Computed values

[harmonic transition-state theory on RPBE//rev-vdW-DF2] elimination of one (CH₃)₃CN ligand from surface-bound Mo((CH₃)₃CN)2(N(CH₃)₂)2, leaving Mo((CH₃)₃CN)(N(CH₃)₂)2* and (CH₃)₃CN* on Mo(321) with a 7.8 O/nm² precoverage, in-plane cell area 1.67 nm² (remark: the layer rearranges into a higher form than its reference, and a lower one may exist; it may split as it lands; may be too fast, as any rise to the separated fragments isn't counted; the reactant is unbound in this method, so this means little): log10(kf/s⁻¹) at 200 °C = 12.1, log10(kf/s⁻¹) at 300 °C = 12.5, log10(kf/s⁻¹) at 400 °C = 12.7